{"compound": "CH(ads) on O-precovered Ir(211) with an O areal density of 5.5 × 10^14 cm⁻²", "system": "1.09 nm² surface supercell", "method": "optB88-vdW//rev-vdW-DF2", "remark": "the same calculation in rev-vdW-DF2 missed its lab check on clean surfaces", "E_form using CH₄ gas and H₂ gas as references [eV]": 0.69, "ΔE_ads relative to the clean surface (positive = weaker adsorption) [eV]": 0.18}
{"compound": "Hf(CpH)CpCl adsorbed on Hf/N-terminated HfN(100)", "method": "rev-vdW-DF2", "closest Hf(ads)–N(surf) contact [angstrom]": 2.30, "shortest bond from adsorbate Hf to surface Hf [angstrom]": 3.25, "closest C(ads)–Hf(surf) contact [angstrom]": 2.39, "closest H(ads)–Hf(surf) contact [angstrom]": 2.23, "closest Cl(ads)–Hf(surf) contact [angstrom]": 2.55, "longest Hf–C bond in the adsorbed species [angstrom]": 2.57}
{"compound": "clean α-Al₂O₃(1-102)", "system": "O atom (in C2H3O2; bonded to C, and to Al of the surface; accepting an H bond from O; one of 2 alike) of reacted acetic acid (split into C2H3O2 (on Al) and H (on O)), coverage = 0.82/nm2", "method": "r2SCAN ΔSCF on r2SCAN+rVV10 geometries", "remark": "not checked against measurements; other products may be lower", "O 1s core-level shift (CLS) from the line of O bound to C in gas-phase AcOH [eV]": -0.43, "O 1s BE shift, initial-state part (reference: O bonded to C in gas-phase AcOH) [eV]": 0.90, "O 1s core-level shift minus its initial-state part, relative to O bonded to C in gas-phase AcOH [eV]": -1.33}
{"compound": "m-HfO₂(001), aminated, with bridging NH₂ and bridging OH densities of 3.8 and 3.8 per nm² respectively", "system": "gain peak (mostly the O-H stretch of hydrogen-bonded OH bonded to two Hf and Mo) in the infrared difference spectrum (after less before, reacting groups only, field normal to the surface, 20 cm-1 line width) of the step N-H* + MoO2Cl2 → N-MoO2Cl* + HCl, 1.1 nm² supercell", "method": "r2SCAN+rVV10", "remark": "not checked against measurements; the product may have lower forms", "increase in IIR per cell, reported as one line of the same peak amplitude [km/mol]": 3.2}